Simulation summary

Formula, Space group, Functional, Remark, Heat of formation [eV atom⁻¹]
cubic In₆NBr₃, "Fm3̄m, cubic", revTPSS, doubtful: it includes the strain energy of another functional's geometry, 0.18
tetragonal Sn₅S₂SeTe₂, "I4mm, tetragonal", DFT (PBE), -, -0.32
Fe3NiO6, Pc, PBE+U, -, -1.50
tetragonal Ti₂HfCN₂, "I4/mmm, tetragonal", DFT (PBEsol), -, -1.58
rhombohedral TaSi₄C₅, "R3m, rhombohedral", DFT (PBE), -, -0.11
Cd2Mg2S3Se, P3m1, DFT (PBEsol), -, -0.97
tetragonal ordered Ta₀.₅Nb₀.₅Ru₃, "P4/mmm, tetragonal", WC, doubtful: it includes the strain energy of another functional's geometry, -0.15
cubic Ta₃SiGe₄, "P4̄3m, cubic", WC, -, 0.89
rhombohedral MgZnGe₂O₆, "R3, rhombohedral", DFT (PBEsol), -, -1.94
LuBiSc2O6, P4/mmm, DFT (LDA), -, -2.81
hexagonal MoNb₂CN₂, "P6̄m2, hexagonal", DFT (r2SCAN), -, -0.79
Ge2ZrTiO6, I4mm, SevenNet-0 (machine-learned potential), -, -2.22